trigonal RbMgCrBr6 (11-20) (#149), 13.3 Å film by GGA-PBEsol → net spin moment 0.33 μ_B/atom
monoclinic LiMnF4 (#14) by HSE → net spin moment 0.67 μ_B/atom
cubic Cs2TlMnCl6 (110) (#225), 7.5 Å film by r²SCAN → net spin moment 0.40 μ_B/atom
IrNi6Cu (Fmmm) by GGA-PBEsol → net spin moment 0.39 μ_B/atom
monoclinic Fe2Co2Ni5Au3 (#8) by GGA-PBEsol → net spin moment 1.00 μ_B/atom
EuIrSn2 (Cmcm), (010) surface, 5.5 Å film by HSE → net spin moment 1.73 μ_B/atom
Fe6Co, (11-20) film, about 10 Å thick ({321} on the underlying cubic axes), with Al for the outermost Fe by HSE12s → net spin moment 2.37 μ_B/atom
monoclinic IrCo4Pt (#5) by BEEF-vdW → net spin moment 1.22 μ_B/atom